formula	system	functional	Bader charge on Ru in the ground state [e]	Bader charge on core-ionised Ru, counting the hole's positive charge [e]	peak-to-peak variation of the initial-state ruthenium 3d5/2 shift among like atoms [eV]
pristine Ru(0001)	surface Ru atom (bonded to 9 Ru, and to O of the adsorbate; level with the adsorbate-free surface's top heavy atom; one of 2 alike) beside intact adsorbed CF3COOH, coverage 0.99 per nm²	r2SCAN on r2SCAN+rVV10 geometries	0.14	-0.15	0.09